chalcopyrite magnesium silicon phosphide, +1.6% axial strain in the [001] direction / SCAN / harmonic average of the effective mass of holes over crystal directions: 0.369 mₑ / strain-induced change in total energy: 0.736 meV per atom / axial stress under uniaxial loading (tensile positive): 0.738 GPa
tin monoxide (SnO) (space group Cmc2₁, no. 36), at 6 gigapascals / GLLB-SC / harmonic average of the effective mass of holes over crystal directions: 0.919 mₑ
ordered Mg₀.₇₅Cd₀.₂₅S (space group P-43m, no. 215), (111) plane strained biaxially by -3% / LDA / harmonic average of the effective mass of holes over crystal directions: 0.566 mₑ
fergusonite yttrium niobate (space group C2/c, no. 15), +1.5% axial strain in the [001] direction / vdW-DF (remark: doubtful: this method may have relaxed the cell to another structure than the given one) / harmonic average of the effective mass of holes over crystal directions: 2.034 mₑ / strain-induced change in total energy: 0.010 meV per atom / axial stress under uniaxial loading (tensile positive): -0.021 GPa
ordered TlIn₀.₅Ga₀.₅Se₂ (space group I-42m, no. 121) / PBEsol (remark: doubtful: the gap is so narrow that the bands may be inverted) / harmonic average of the effective mass of holes over crystal directions: 0.429 mₑ
ordered PbZr₀.₅Ti₀.₅O₃ (space group P4mm, no. 99), (001) in-plane biaxial strain of +2.4%, no out-of-plane cell relaxation / PBEsol / harmonic average of the effective mass of holes over crystal directions: 0.577 mₑ
ordered ScGa₀.₅Al₀.₅O₃ (space group P-6m2, no. 187), at 16 gigapascals / LDA / harmonic average of the effective mass of holes over crystal directions: 1.048 mₑ
ordered Mg₀.₅Zn₀.₅GeO₃ (space group R3, no. 146), +2.4% axial strain in the [11-20] direction / LDA (remark: doubtful) / harmonic average of the effective mass of holes over crystal directions: 2.362 mₑ